Simulation summary

- Au-Ti-Al compound Au₂TiAl (space group Fm3̄m): HSE06 lowest optical phonon at the zone centre (negative if imaginary) 81.22 cm⁻¹
- RbCu₂VS₄ (rubidium copper vanadium sulfide) (space group Ama2), [100], [010] shear strain component = +2.25%: r2SCAN lowest optical phonon at the zone centre (negative if imaginary) 48.75 cm⁻¹
- Ge3Si6C (space group Cm), +3% uniaxial strain along [001]: PBEsol lowest optical phonon at the zone centre (negative if imaginary) 92.72 cm⁻¹
- Cd₄SSeTe₂ (space group R3m), (0001) plane strained biaxially by -0.5%: HSE06 lowest optical phonon at the zone centre (negative if imaginary) 25.59 cm⁻¹
- Mn₂CoGe (manganese cobalt germanide) (space group F4̄3m): HSE06 (remark: doubtful: the run may have ended in a false, metastable or unconverged electronic or spin state) lowest optical phonon at the zone centre (negative if imaginary) 147.9 cm⁻¹
- Al₅NAs₄ (space group Imm2), in the unit cell of Ga₅NAs₄: PBEsol lowest optical phonon at the zone centre (negative if imaginary) 74.11 cm⁻¹
- Rb₃CuI₂ (rubidium copper iodide) (space group Immm), biaxially strained by +1.5% in the (001) plane, cell otherwise fixed: PBEsol lowest optical phonon at the zone centre (negative if imaginary) 34.74 cm⁻¹
- GePbCSn (space group P4̄m2): MACE-MPA-0 (machine-learned potential) lowest optical phonon at the zone centre (negative if imaginary) 36.75 cm⁻¹
- LaPd2Sb (space group R-3m): PET-OMAD-S (machine-learned potential) lowest optical phonon at the zone centre (negative if imaginary) 36.23 cm⁻¹
- VWRhAu (space group Pmmm): HSE12 lowest optical phonon at the zone centre (negative if imaginary) 72.76 cm⁻¹
- Nb-Mo compound Nb₅Mo₃ (space group P4/mmm), under 4.5 GPa pressure: HSE06 lowest optical phonon at the zone centre (negative if imaginary) 49.29 cm⁻¹
- Hg₂Ge₂N₃As (space group C2): PBEsol lowest optical phonon at the zone centre (negative if imaginary) 38.57 cm⁻¹